antiferrodistortive SrTiO3, Ti-site Ir (Ir_Ti), charge +1, spin 1, about C1 symmetry, nucleus: Sr with 12 O at 2.64 to 2.87 Å, 3.4 Å from the atom with the most spin by PBEsol on HSE06 geometries (remark: some of the distortion may be the host's own; the sign means little, as η is near 1) -> ⁸⁷Sr QCC (eQV_zz/h) -7.80 MHz